Calculated properties

At the DFT-PBEsol level, a neutral O vacancy (site 1 of 6) in NbVO5 [C2] (28-atom cell) shows a theoretical largest E_g near the Fermi energy of 1.201 eV and a theoretical energy of the lowest unoccupied state relative to the highest occupied state of 0.517 eV.
According to r2SCAN+rVV10, the (11-20) surface of ScAgGa [P63/mmc] (8.9 Å film) has a surface energy of 1.6 J/m^2.
At the MGGAC level, a Lu-for-Cr substitution (LuCr) in AlB2-type CrB2 [P6/mmm] (1 in 8) shows a near-Fermi-level density of states (DOS, window half-width ≈ 0.4 eV) of 0.293 states/eV per atom, an electron spin polarization in an energy window around E_F of 45.13 %, a total spin moment per cell of 14.45 μ_B and a largest atomic spin magnetic moment of 2.297 μ_B.
According to DFT-PBEsol, a (100) slab of HPN2 [P2_12_12_1] (7.0 Å film) has an electron affinity χ of 3.8 eV.
According to DFT-HSE06, an atomically thin sheet of ordered Sn0.5Ge0.5Te [R3m] (1 layer) (remark: doubtful) has an electron affinity χ of 4.3 eV.
According to DFT (LDA), an atomically thin sheet of ordered In0.5Ga0.5Te [P-3m1] (1 layer) (remark: doubtful: it includes the strain energy of another functional's geometry) has a ΔH_f of -0.2 eV/atom.
At the TM level, a (010) slab of Cd2HgSeTe2 [Cmc2_1] (7.8 Å film) shows a VBM depth below vacuum of 5.4 eV.
At the PBE0@PBE level, a (001) slab of wolframite-type MgWO4 (7.4 Å film) shows a VBM depth below vacuum of 8.5 eV.
At the BLYP level, a (11-20) slab of PdNiF2 [R-3m] (4.3 Å film) shows a work function Φ of 3.9 eV.
At the BEEF-vdW level, Mn substituting for Ni in L12 Ni3Fe [Pm-3m] (1 in 24) shows a near-Fermi-level density of states (DOS, window half-width ≈ 0.4 eV) of 0.887 states/eV per atom, an electron spin polarization in an energy window around E_F of -59.77 %, a total spin moment per cell of 40.28 μ_B and a largest atomic spin magnetic moment of 3.094 μ_B.
According to DFT-r2SCAN, a Fe-for-Mn substitution (FeMn) in NaMnO4 [P2_1/c] (1 in 4) has a theoretical energy of the lowest unoccupied state relative to the highest occupied state of 0.249 eV.
According to HSE12, a neutral O monovacancy (VO) in Sc3CuO [Cmcm] (30-atom cell) has a near-Fermi-level density of states (DOS, window half-width ≈ 0.4 eV) of 0.560 states/eV per atom.
At the DFT-r2SCAN level, a neutral Y monovacancy (VY) (14-fold site) in Y3Ru2Ni [P4/mmm] (24-atom cell, from the pure elements) (remark: doubtful: a label or description may not fit the structure that was computed) shows a formation energy of 5.3 eV.
At the DFT-PBEsol level, a (001) slab of γ-MnO2 [C2/m] (10.5 Å film) (remark: not the ground state) shows a surface energy of 0.8 J/m^2.
At the r2SCAN+D3(BJ) level, an atomically thin sheet of RaGa2Br6 [R3] (1 layer) shows a theoretical direct band gap of 4.038 eV.
At the DFT-r2SCAN level, the neutral As self-interstitial (As_i) in MgAs2O6 [P-31m] (27-atom cell, from the pure elements) shows a formation energy of 6.8 eV.